Calculated properties

Ga$_4$Au$_9$Ag$_2$ [P$\bar{3}$m1, no. 164]; r2SCAN; silver 4d occupation number per atom: 9.8; barycentre of the filled part of the Ag 4d band referenced to the Fermi energy: -4.53 eV; gold 5d occupation number per atom: 9.7; barycentre of the filled part of the Au 5d band referenced to the Fermi energy: -4.84 eV; gallium 4s occupation number per atom: 1.4; barycentre of the filled part of the Ga 4s band referenced to the Fermi energy: -6.74 eV
BaCaAg2Bi2 [P-3m1]; r2SCAN+rVV10; bismuth 6p occupation number per atom: 4.6; barycentre of the filled part of the Bi 6p band referenced to the Fermi energy: -2.59 eV
Ac2AgP2O [C2/m]; r2SCAN; phosphorus 3p occupation number per atom: 3.7; DOS-weighted average of E − E$_{VBM}$ over occupied P 3p states: -2.54 eV; oxygen 2p occupation number per atom: 4.6; DOS-weighted average of E − E$_{VBM}$ over occupied O 2p states: -3.91 eV
Pt3AuBi8 [R-3]; r2SCAN+rVV10; platinum 5d occupation number per atom: 9.0; barycentre of the filled part of the Pt 5d band referenced to the Fermi energy: -3.61 eV; gold 5d occupation number per atom: 9.6; barycentre of the filled part of the Au 5d band referenced to the Fermi energy: -5.16 eV; bismuth 6s occupation number per atom: 1.8; barycentre of the filled part of the Bi 6s band referenced to the Fermi energy: -11.09 eV
Ga$_3$NiLa$_3$ [C2/m, no. 12]; r2SCAN; gallium 4s occupation number per atom: 1.2; barycentre of the filled part of the Ga 4s band referenced to the Fermi energy: -6.03 eV; gallium 4p occupation number per atom: 2.2; barycentre of the filled part of the Ga 4p band referenced to the Fermi energy: -1.68 eV
C$_{20}$H$_{24}$Mo$_2$N$_2$O$_8$ [P$\bar{1}$, no. 2]; r2SCAN+rVV10; nitrogen 2p occupation number per atom: 3.2; DOS-weighted average of E − E$_{VBM}$ over occupied N 2p states: -5.16 eV; hydrogen 1s occupation number per atom: 0.6; DOS-weighted average of E − E$_{VBM}$ over occupied H 1s states: -6.91 eV; molybdenum 4d occupation number per atom: 4.5; DOS-weighted average of E − E$_{VBM}$ over occupied Mo 4d states: -1.92 eV
Sc$_2$YK$_3$Se$_6$ [C2/m, no. 12]; r2SCAN+rVV10; potassium 3p occupation number per atom: 6.0; DOS-weighted average of E − E$_{VBM}$ over occupied K 3p states: -13.43 eV; yttrium 4d occupation number per atom: 1.8; scandium 3d occupation number per atom: 1.6; selenium 4p occupation number per atom: 4.9; DOS-weighted average of E − E$_{VBM}$ over occupied Se 4p states: -1.82 eV
C6H6N2O [P21/c]; r2SCAN+rVV10; nitrogen 2p occupation number per atom: 3.9; DOS-weighted average of E − E$_{VBM}$ over occupied N 2p states: -4.30 eV